[rev-vdW-DF2] H-passivated Si(111) surface with one H bonded to each top-layer Si, band of the antisymmetric C-H stretch of CH3 bonded to N (6 modes per cell) at the reacting site after the step Si-H* + Hf(NEtMe)4 → Si-Hf(NEtMe)3* + HNEtMe, 1.2 nm² cell (remark: the product may have lower forms): ⟨d⟩ of the stretching bonds = 1.108 Å
[DFT-PBEsol] α-cristobalite SiO2(101) with 4.9 single silanols per nm², band of the symmetric Mo-Cl stretch of Cl bonded to Mo (one mode per cell) at the reacting site before the step O-MoCl4* + H2O + H2O → O-MoCl3(OH)* + HCl + H2O (earlier: MoCl5 binds at O-H and loses Cl as HCl), 1.6 nm² cell: ⟨d⟩ of the stretching bonds = 2.241 Å
[r2SCAN+rVV10] bare β-Si3N4(0001), band of the antisymmetric Si-N stretch of N bonded to Hf and two Si (mixed with the Hf-N stretch of N bonded to Hf and two Si; one mode per cell) at the reacting site after the step Hf(NEtMe)4 → Hf(NEtMe)3* + NEtMe*, 1.5 nm² cell (remark: the product may have lower forms): ⟨d⟩ of the stretching bonds = 1.749 Å, bond-projected interatomic force constant in Cartesian coordinates = 13.8 eV/Å², participation of the named motion in the band = 47 %
[HSE06-D3(BJ)] AlN(10-10), with one NH2 on each top Al and one H on each top N, band of the symmetric N-H stretch of weakly hydrogen-bonded NH2 bonded to Al (3 modes per cell) at the reacting site after the step N-H* + HfCl4 → N-HfCl3* + HCl, 0.9 nm² cell (remark: the product may have lower forms): ⟨d⟩ of the stretching bonds = 1.012 Å
[r2SCAN+rVV10] OH-covered monoclinic HfO2(-111) (2.3 terminal OH nm⁻², 2.3 bridging OH nm⁻²), band of the symmetric Mo-O stretch of O bonded to Hf and Mo (mixed with the skeletal bend at Hf bonded to seven O; one mode per cell) at the reacting site after the step O-H* + MoO2Cl2 → O-MoO2Cl* + HCl, 1.3 nm² cell (remark: the product may have lower forms): ⟨d⟩ of the stretching bonds = 1.761 Å, bond-projected interatomic force constant in Cartesian coordinates = 33.4 eV/Å², participation of the named motion in the band = 72 %
[rev-vdW-DF2] uncovered (0001) face of ruthenium, band of the symmetric Ru-O stretch of O bonded to three Ru (one mode per cell) at the reacting site after the step MoO2Cl2 → MoOCl2* + O*, 1.0 nm² cell (remark: the product may have lower forms): ⟨d⟩ of the stretching bonds = 1.995 Å
[rev-vdW-DF2] Si0.5Ge0.5(100)-(2×1):H (one H bonded to each dimer atom), band of the Si-H stretch of SiH bonded to three Ge (one mode per cell) at the reacting site after the step Si-H* + Hf(NMe2)4 → Si-Hf(NMe2)3* + HNMe2, 1.2 nm² cell (remark: one random arrangement of the alloy; the product may have lower forms): ⟨d⟩ of the stretching bonds = 1.511 Å
[rev-vdW-DF2] amorphous Si2N2O surface terminated with 1.7 NH2, 3.4 OH and 3.4 NH groups per nm², band of the antisymmetric Si-N stretch of NH bonded to two Si (mixed with the Si-O stretch of OH bonded to Si; 2 modes per cell), 1.2 nm² cell (remark: one small patch, and a learned potential made the glass): ⟨d⟩ of the stretching bonds = 1.725 Å
[r2SCAN+rVV10] hydroxylated wurtzite ZnO(10-10), with 3.0 terminal OH, 3.0 bridging OH and 3.0 H2O per nm², band of the Zn-O stretch of OH bonded to Zn (mixed with the torsion of OH bonded to Zn; 4 modes per cell), 1.3 nm² cell: ⟨d⟩ of the stretching bonds = 1.931 Å, bond-projected interatomic force constant in Cartesian coordinates = 8.4 eV/Å², participation of the named motion in the band = 65 %
[rev-vdW-DF2] hydroxylated hexagonal La2O3(0001) surface with 10.0 OH/nm², band of the O-H stretch of hydrogen-bonded OH bonded to three La (one mode per cell), 1.2 nm² cell (remark: one of several forms of this termination): ⟨d⟩ of the stretching bonds = 1.006 Å
[r2SCAN+rVV10] otherwise H-covered Ge(110), band of the Ge-H stretch of GeH bonded to three Ge (2 modes per cell) at the reacting site before the step SiH3* → SiH* + H2(g) (at two bonded surface atoms (Ge-SiH3 and Ge-H)), 1.4 nm² cell: ⟨d⟩ of the stretching bonds = 1.542 Å, bond-projected interatomic force constant in Cartesian coordinates = 14.8 eV/Å²
[rev-vdW-DF2] GaN(0001), with three F for every four top Ga atoms, band of the Ga-F stretch of F bonded to Ga (3 modes per cell), 1.0 nm² cell (remark: the slab has an unscreened polarization field): ⟨d⟩ of the stretching bonds = 1.789 Å
[DFT-PBEsol] hydroxylated α-Al2O3(0001), with 15.3 bridging OH per nm², band of the O-H stretch of weakly hydrogen-bonded OH bonded to two Al (3 modes per cell) at the reacting site before the step O-H* + O-HfCl3* → (O)2HfCl2* + HCl (earlier: HfCl4 binds at O-H and loses Cl as HCl), 1.4 nm² cell: ⟨d⟩ of the stretching bonds = 0.979 Å